{"compound": "ordered In0.5Ga0.5Sb0.75As0.25", "space_group": "P4mm", "method": "r²SCAN+SOC", "remark": "doubtful: the cell and its end members may not have kept one structure", "energy of mixing from InGaSb2 and InGaAs2 in the P4/nmm structure [meV/atom]": 22.35}
{"compound": "ordered In0.5Ga0.5Sb0.25As0.75", "space_group": "P4mm", "method": "DFT-r2SCAN", "remark": "doubtful: the cell and its end members may not have kept one structure", "energy of mixing from InGaSb2 and InGaAs2 in the P4/nmm structure [meV/atom]": 3.553}